DFT results

Within B3LYP-D4/C-PCM, OH⁻ attack on a Ge(OH)₃-OGeH₃ cluster representing GeO₂ with Ge–O bond rupture in aqueous medium (3 further explicit waters, etchant at 1 mol/L, associative path) (remark: this method missed its lab check) is found to have a G(top) − G(bottom) at 25 °C for the two points that set the ωB97M-V barrier of 31.8 kJ/mol. Within B3LYP-D4/C-PCM, Mo–O bond cleavage in MoO₂(OH)-OMoO₂OH (MoO₃ cluster model) by acetic acid in aqueous solution (3 further explicit waters, etchant at 1 mol/L, a path on which the metal first binds the new group) (remark: this method missed its lab check; rough, as its top isn't a saddle; B3LYP-D4 and ωB97M-V disagree, so the saddle may be misplaced; the metal has fewer neighbors than in many solids, so may react far more easily than its film; the metal may hold too few waters; ωB97M-V's barriers on metals are below measured ones; forms with a further bridge, which can be much lower, were left out) is found to have a G(top) − G(bottom) at 25 °C for the two points that set the ωB97M-V barrier of 28.2 kJ/mol. the wet-etch reaction in which aqueous OH⁻ cleaves the Si-N bond of SiH(NH₂)₂-NHSiH₃ (a molecular model of polysilazane or H-rich nitride) (3 further explicit waters, etchant at 1 mol/L, associative path) was studied in B3LYP-D4/C-PCM (remark: this method missed its lab check; ωB97M-V's Si-N barriers are far below those from measured etch rates), where its G(top) − G(bottom) at 25 °C for the two points that set the ωB97M-V barrier equals 70.4 kJ/mol. the aqueous-phase reaction of NH₃ with Si(SiH₃)F₂-SiH₃ (Si cluster model) that breaks the Si-Si bond (3 further explicit waters, etchant at 1 mol/L, associative path) was studied in B3LYP-D4/C-PCM (remark: this method missed its lab check), where its G(top) − G(bottom) at 25 °C for the two points that set the ωB97M-V barrier equals 125.6 kJ/mol. the cleavage of the Si–O bond in Si(OH)₃-OH by aqueous H₂SO₄ (3 further explicit waters, etchant at 1 mol/L, its parts already together, associative path) was studied in B3LYP-D4/C-PCM (remark: this method missed its lab check), where its G(top) − G(bottom) at 25 °C for the two points that set the ωB97M-V barrier equals 50.8 kJ/mol. Within B3LYP-D4/C-PCM, the OH⁻-induced Si-Si cleavage of Si(OSiH₃)₃-SiH₃ in water (a cluster model of the Si side of the Si/native oxide interface) (3 further explicit waters, etchant at 1 mol/L, associative path) (remark: this method missed its lab check) is found to have a G(top) − G(bottom) at 25 °C for the two points that set the ωB97M-V barrier of 49.1 kJ/mol. the aqueous cleavage of the Si-Cl bond of Si(OSiH3)3-Cl (a cluster model of SiO2 with leftover Cl) by water (3 further explicit waters, in pure water, direct path with no adduct) was studied in B3LYP-D4/C-PCM (remark: this method missed its lab check), where its G(top) − G(bottom) at 25 °C for the two points that set the ωB97M-V barrier equals 53.6 kJ/mol. the aqueous oxidation of the Si-Si bond of SiH3-SiH3 (a cluster model of silicon) by H2O2 with F⁻ (3 further explicit waters, etchant at 1 mol/L, its parts already together, multistep oxidation) was studied in B3LYP-D4/C-PCM (remark: this method missed its lab check), where its G(top) − G(bottom) at 25 °C for the two points that set the ωB97M-V barrier equals 99.7 kJ/mol. Within B3LYP-D4/C-PCM, the aqueous cleavage of the Si-O bond of Si(CH3)-O at a corner of the cage Si4O6, whose other corners bear H (a cluster model of a low-k organosilicate) by OH⁻ (3 further explicit waters, etchant at 1 mol/L, associative path) (remark: this method missed its lab check) is found to have a G(top) − G(bottom) at 25 °C for the two points that set the ωB97M-V barrier of 48.5 kJ/mol. the aqueous cleavage of the Si-F bond of SiF3-F by HO2⁻ (keeping its O-O bond) (3 further explicit waters, etchant at 1 mol/L, associative path) was studied in B3LYP-D4/C-PCM (remark: this method missed its lab check), where its G(top) − G(bottom) at 25 °C for the two points that set the ωB97M-V barrier equals 63.4 kJ/mol. the aqueous cleavage of the Si-N bond of Si(NH2)3-N(SiH3)2 (a cluster model of silicon nitride) by OH⁻ with N(CH3)4⁺ (3 further explicit waters, etchant at 1 mol/L, its parts already together, associative path) was studied in B3LYP-D4/C-PCM (remark: this method missed its lab check; ωB97M-V's Si-N barriers are far below those from measured etch rates), where its G(top) − G(bottom) at 25 °C for the two points that set the ωB97M-V barrier equals 72.7 kJ/mol. Within B3LYP-D4/C-PCM, hydrolytic cleavage of the silicon–carbon bond in Si(OH)₂F-CH₂SiH₃ (a molecular model for SiC or SiCO) by H₃O⁺ in aqueous acid (3 further explicit waters, etchant at 1 mol/L, direct path with no adduct) (remark: this method missed its lab check; probably too high, as the hydronium must stay beside the bond) is found to have a G(top) − G(bottom) at 25 °C for the two points that set the ωB97M-V barrier of 169.4 kJ/mol. Within B3LYP-D4/C-PCM, Ge–H bond rupture by H2O attack on the Ge model cluster Ge(GeH₃)₃–H in liquid water (3 further explicit waters, in pure water, direct path with no adduct) (remark: this method missed its lab check; ωB97M-V's barriers for Ge and SiGe are far above those from measured etch rates) is found to have a G(top) − G(bottom) at 25 °C for the two points that set the ωB97M-V barrier of 197.7 kJ/mol. the wet-etch step in which H₃PO₄ in water breaks the Si-N bond of the SiCN cluster model Si(CH₃)₃-NHSiH₃ (3 further explicit waters, etchant at 1 mol/L, direct path with no adduct) was studied in B3LYP-D4/C-PCM (remark: this method missed its lab check; ωB97M-V's Si-N barriers are far below those from measured etch rates), where its G(top) − G(bottom) at 25 °C for the two points that set the ωB97M-V barrier equals 57.1 kJ/mol. Within B3LYP-D4/C-PCM, the aqueous cleavage of the Si-Si bond of Si(OSiH3)3-SiH3 (a cluster model of silicon under its native oxide) by HF (3 further explicit waters, etchant at 1 mol/L, associative path) (remark: this method missed its lab check) is found to have a G(top) − G(bottom) at 25 °C for the two points that set the ωB97M-V barrier of 125.5 kJ/mol. Within B3LYP-D4/C-PCM, the Ge(GeH₃)(OH)₂-GeH₃/H2O etch reaction (germanium cluster model, Ge-Ge bond breaking, H₃PO₄-assisted, aqueous) (3 further explicit waters, etchant at 1 mol/L, direct path with no adduct) (remark: this method missed its lab check; ωB97M-V's barriers for Ge and SiGe are far above those from measured etch rates) is found to have a G(top) − G(bottom) at 25 °C for the two points that set the ωB97M-V barrier of 141.6 kJ/mol.